ωB97M(2)//ωB97M-V predicts that the gas-phase reaction GaH2(tBu) → GaH + isobutane (remark: not checked against measurements) has a one-step enthalpy of the transition state relative to the reactants at 298 K of 232.4 kJ/mol.